formula; space group; method; remark; energy of mixing from CuBSe2 and AgBSe2 in the I-42d structure [meV/atom]
CuAgB2Se4; I-4, No. 82; MACE-MPA-0 (machine-learned potential); doubtful: the cell and its end members may not have kept one structure; 17.54